According to DFT-PBEsol, RuCoIr2Si8 (space group Cmmm) (remark: doubtful: the cell and its end members may not have kept one structure) has a ΔE$_{mix}$ vs. Cmmm RuCo$_3$Si$_8$ and Cmmm RuIr$_3$Si$_8$ of 8.404 meV per atom.